According to PET-OMat-S (machine-learned potential), UAuP2 (space group I4/mmm) has a lowest optical phonon at the zone centre (negative if imaginary) of 14.30 cm⁻¹.